Computed values

PET-MAD-S 1.6 (machine-learned potential) gives Sn<sub>2</sub>Se<sub>3</sub> (R-3, no. 148) a ΔE<sub>f</sub> of -0.34 eV atom⁻¹.
DFT-LDA gives BaSrH<sub>2</sub>Br<sub>4</sub> (P1, no. 1) (P1 configuration, 50% heteroatomic pairs) (remark: doubtful: it includes the strain energy of another functional's geometry) a ΔE<sub>f</sub> of -1.99 eV atom⁻¹.